We ran r²SCAN on Na2VS2F (space group P-3m1) and found that its computed least direct gap is 0.54 eV.

When Mn2Se4Sn (space group C2/m) is calculated with HSE, the computed least direct gap is 0.76 eV.

When Cs3S3Sb (space group P213) is calculated with HSEsol, the computed least direct gap is 3.54 eV, the computed band gap with spin-orbit coupling is 3.43 eV, the density is 3.85 g/cm³ and the energy above competing phases is -82 meV/atom.

We ran HSE on BeCa2CrN4 (space group I-4) and found that its computed least direct gap is 2.80 eV.

We ran HSE on CI12Zr6 (space group R-3) and found that its computed least direct gap is 0.71 eV.

We ran HSE06+D3 on boron fluoride oxide (space group Cmc21) and found that its computed least direct gap is 8.92 eV and its density is 2.00 g/cm³.

We ran HSE on B2K2O6Zr (space group R-3m) and found that its computed least direct gap is 5.30 eV.

We ran HSE on Na3Tl5S8 (space group P422) and found that its computed least direct gap is 2.31 eV.

When Cs2(O2)(OH)·H2O (space group P1) is calculated with HSE, the computed least direct gap is 2.69 eV.

When O5Pb3Te (space group Cmc21) is calculated with GGA-PBE, the computed least direct gap is 2.50 eV.

We ran HSE on ReAlSi (space group P4/nmm) and found that its computed least direct gap is 1.65 eV.

We ran HSE on LiAlF4 (space group P21/c) and found that its computed least direct gap is 10.14 eV, its density is 3.08 g/cm³ and its energy above competing phases is 18 meV/atom.

We ran HSE on Rb4S3 (space group Pmmm) and found that its computed least direct gap is 2.65 eV.

When AgCl5Cs2Pd (space group P4/mmm) is calculated with HSE, the computed least direct gap is 2.18 eV.

When Ba3P14 (space group C2) is calculated with HSE, the computed least direct gap is 2.20 eV.

We ran r2SCAN+D4 on AsBrF8S (space group P21) and found that its computed least direct gap is 4.69 eV.

When Cs2I6Ni (space group Fm-3m) is calculated with HSE, the computed least direct gap is 0.30 eV.

When Ca2O6SrW (space group P-1) is calculated with HSE, the computed least direct gap is 4.78 eV and the computed band gap with spin-orbit coupling is 4.72 eV.

When CsCl-type muriate of potash is calculated with HSE, the computed least direct gap is 6.60 eV. Experimentally, KCl (Fm-3m) has a band gap of 8.7 eV (single crystal, direct).

We ran r²SCAN on CuMoO4 (space group P42/m) and found that its computed least direct gap is 1.55 eV.

When B3Ba4N6Na (space group Im-3m) is calculated with HSE, the computed least direct gap is 3.73 eV.

We ran r²SCAN on KO6Si2Yb (space group C2/c) and found that its computed least direct gap is 1.09 eV.

We ran r²SCAN on sodium gadolinium tetrafluoride (space group P3) and found that its computed least direct gap is 6.63 eV.

We ran HSE on BeH4Mg (space group I-4) and found that its computed least direct gap is 6.93 eV.

We ran HSE on CaMgTe2 (space group I-42d) and found that its computed least direct gap is 3.56 eV.

We ran HSE on orthorhombic caesium lead chloride (space group Pnma) and found that its computed least direct gap is 3.13 eV.

When Br4Hf3S2Te2 (space group C2/m) is calculated with HSE, the computed least direct gap is 0.59 eV.

When Na3La2Sb3 (space group R-3m) is calculated with HSE, the computed least direct gap is 1.11 eV.

We ran HSE on silver orthovanadate (space group Fdd2) and found that its computed least direct gap is 2.57 eV.

When CaMnSi (space group P4/nmm) is calculated with r²SCAN, the computed least direct gap is 0.15 eV.

We ran HSE on Cs3Se2S (space group P-62m) and found that its computed least direct gap is 2.14 eV.

When SrLu2Se4 (space group Pnma) is calculated with HSE, the computed least direct gap is 2.17 eV.